rhombohedral Y₃Mg₂ (R3̄c, no. 167) | r²SCAN | plasma frequency 2.86 eV | Fermi velocity vF (rms) 3.10 ×10⁵ m/s | ρ0 × λ 20.4 ×10⁻¹⁶ Ω m² | lowest free-carrier plasma energy 2.34 eV | maximum Drude plasma frequency 3.69 eV | resistivity × MFP along the best axis 13.6 ×10⁻¹⁶ Ω m²
orthorhombic YbRhAl (Pnma, no. 62) | r²SCAN | plasma frequency 3.25 eV | Fermi velocity vF (rms) 2.99 ×10⁵ m/s | ρ0 × λ 15.0 ×10⁻¹⁶ Ω m² | lowest free-carrier plasma energy 2.70 eV | maximum Drude plasma frequency 3.77 eV | resistivity × MFP along the best axis 11.2 ×10⁻¹⁶ Ω m²
orthorhombic LaAu₂Si (Cmcm, no. 63) | r²SCAN | plasma frequency 3.80 eV | Fermi velocity vF (rms) 4.86 ×10⁵ m/s | ρ0 × λ 17.5 ×10⁻¹⁶ Ω m² | lowest free-carrier plasma energy 3.33 eV | maximum Drude plasma frequency 4.57 eV | resistivity × MFP along the best axis 12.4 ×10⁻¹⁶ Ω m²
orthorhombic Pt₁₄CuGa (Amm2, no. 38) | r²SCAN | plasma frequency 4.77 eV | Fermi velocity vF (rms) 3.19 ×10⁵ m/s | ρ0 × λ 7.91 ×10⁻¹⁶ Ω m² | lowest free-carrier plasma energy 2.84 eV | maximum Drude plasma frequency 5.83 eV | resistivity × MFP along the best axis 5.56 ×10⁻¹⁶ Ω m²
tetragonal AgGe₂Te₄ (P4̄2m, no. 111) | r2SCAN+rVV10 | plasma frequency 2.95 eV | Fermi velocity vF (rms) 5.06 ×10⁵ m/s | ρ0 × λ 28.8 ×10⁻¹⁶ Ω m² | lowest free-carrier plasma energy 2.74 eV | maximum Drude plasma frequency 3.05 eV | resistivity × MFP along the best axis 27.5 ×10⁻¹⁶ Ω m²
tetragonal La₂Pd₄ZnGe₃ (P4̄m2, no. 115) | r²SCAN | plasma frequency 3.88 eV | Fermi velocity vF (rms) 4.74 ×10⁵ m/s | ρ0 × λ 16.7 ×10⁻¹⁶ Ω m² | lowest free-carrier plasma energy 3.07 eV | maximum Drude plasma frequency 4.22 eV | resistivity × MFP along the best axis 14.0 ×10⁻¹⁶ Ω m²
Pd2RhO6 (P42/mnm) | r²SCAN | plasma frequency 2.68 eV | Fermi velocity vF (rms) 2.78 ×10⁵ m/s | ρ0 × λ 22.3 ×10⁻¹⁶ Ω m² | lowest free-carrier plasma energy 2.56 eV | maximum Drude plasma frequency 2.73 eV | resistivity × MFP along the best axis 22.2 ×10⁻¹⁶ Ω m²
tetragonal NbGeSb (P4/nmm, no. 129) | r²SCAN | plasma frequency 2.17 eV | Fermi velocity vF (rms) 3.88 ×10⁵ m/s | ρ0 × λ 45.9 ×10⁻¹⁶ Ω m² | lowest free-carrier plasma energy 2.01 eV | maximum Drude plasma frequency 2.24 eV | resistivity × MFP along the best axis 41.4 ×10⁻¹⁶ Ω m²